Simulation summary

Crystal; Space group; Functional; Volume per atom [Å3/atom]
Lu2NiAl4Si2; #139; MACE-MPA-0 (machine-learned potential); 17.4
AgCu7; #225; PBEsol; 12.0